Calculated properties

- wurtzite-type GaN with zinc substituted on 12.5% and germanium on 12.5% of the cation sites, stress-free, Ga₃₆Zn₆Ge₆N₄₈ SQS supercell, one configuration: DFT-LDA (remark: not checked against measurements) electromechanical coupling coefficient k_t² 1.5 %
- wurtzite-type GaN with zinc substituted on 8.33% and hafnium on 8.33% of the cation sites, (0001) film, +2% epitaxial strain, one Ga₄₀Zn₄Hf₄N₄₈ SQS supercell: DFT-LDA (remark: not checked against measurements) electromechanical coupling coefficient k_t² 6.4 %